Calculations on Mn2SiW (Fm-3m, #225) with HSE06 yield a theoretical band gap of 0.00 eV.

With r2SCAN+SOC, we obtain for a RuTa8(110) slab (I4/mmm, #139) (d_slab = 13.8 Å) a vacuum work function of 4.88 eV.